DFT results

According to r²SCAN, self-trapped holes (a peroxide at charge +2) in amorphous Ga-Zn oxide (Ga:Zn = 5:1) (on atoms within a few Å of an O site at the top of the valence band, originally bonded to Ga at 1.82 Å, Ga at 1.86 Å, Ga at 1.92 Å, Fermi level at the conduction band minimum, against the perfect film) (remark: a learned potential made the glass; not checked against measurements, and a related check on crystals missed; one site in one model; the holes would rather be in the valence band) has an E_f (q = +2) of 4.78 eV. According to rev-vdW-DF2, hydrogen atom on Ru/Si-terminated RuSi(110) with the CsCl structure, precovered with P at 6.2 per nm² (0.97 nm² cell) (remark: this method missed its lab check on clean surfaces) has an E_form (ref. H2(g)) of -0.06 eV and a change in adsorption energy relative to the clean surface (positive = weaker binding) of 0.16 eV.